Crystal & System & Theory & Remark & Result \\
\hline
the second transition state in the aqueous cleavage of the Si-O bond of SiF3-OSi(OH)3 (a cluster model of SiO2) by water (helped by H2PO4⁻) & 3 further explicit waters, etchant at 1 mol/L, associative path; at this point: H transfer & B3LYP-D4/C-PCM & - & interatomic distance r(Si-O) for the bond to the departing group 1.631 angstrom; imaginary frequency magnitude 576 cm⁻¹ \\
gas-phase reaction AlH2Cl → AlHCl + H & - & ωB97M-V//PBE0-D3(BJ) & not checked against measurements & BDE at 298 K 356.1 kJ/mol; reaction free energy at 298 K and 1 bar 320 kJ/mol; reaction free energy at 500 K and 1 bar 296 kJ/mol; reaction free energy at 700 K and 1 bar 270 kJ/mol \\
amorphous In-Ga-Zn oxide (In:Ga:Zn = 1:2:1) & O atom (bonded to 1 In, 1 Ga and 2 Zn at 1.95 to 2.15 Å), defect-free, quenched sample 3 & HSE06 on r²SCAN geometries & such values missed their lab check; a learned potential made the glass & C_Q(¹⁷O) 2.46 MHz \\
clean (10-10) surface of GaN & reaction Sc (adatom) + Ga (top layer) → Sc (top layer) + Ga (adatom) (incorporation of an adatom), cell cross-section 1.32 nm² parallel to the surface & r²SCAN+rVV10 & - & average Sc-surface bond length for an adsorbed Sc atom 2.04 angstrom; average Sc–host bond length for Sc in the top layer 2.04 angstrom \\
gaseous TeEt2⁺ & doublet, cation of: diethyltellurium & ωB97X-D3(BJ) & - & zero-point energy EZP 3.591 eV \\
one Mo atom on a free-standing pristine HfSe2 monolayer with the octahedral 1T structure & - & RPBE on r²SCAN+rVV10 geometries & the same calculation in r2SCAN+rVV10 missed its lab check; may not be converged & binding strength at the deepest site, measured from the isolated atom (positive if bound) 2.84 eV; ETS − E_free atom for penetration through the sheet -1.09 eV \\
amorphous InGaZnO4 quenched at 3 K/ps & Ga atom (bonded to 4 O; 3.44 Å from the defect) at an O vacancy holding one H (charge -1; as H on metal; the missing O was bonded to 2 In and 1 Zn; nearest metals In at 1.8 Å, In at 1.8 Å, Zn at 2.0 Å, Ga at 3.0 Å and Ga at 3.4 Å) & LAK on r²SCAN geometries & such values missed their lab check; a learned potential made the glass; metals trap two of the electrons, and in HSE06 such forms are almost never as stable as charge +1 & gallium-71 quadrupolar coupling C_Q -19.3 MHz \\
amorphous Ga2O3 & Ga atom (bonded to 5 O; 3.91 Å from the defect) at an O vacancy (charge 0; the missing O was bonded to 2 Ga; nearest metals Ga at 1.3 Å, Ga at 1.6 Å, Ga at 3.0 Å, Ga at 3.5 Å and Ga at 3.7 Å) & r2SCAN & such values missed their lab check; a learned potential made the glass; includes a lasting rearrangement of the glass & gallium-71 quadrupolar coupling C_Q 14.6 MHz; EFG tensor asymmetry 0.54 \\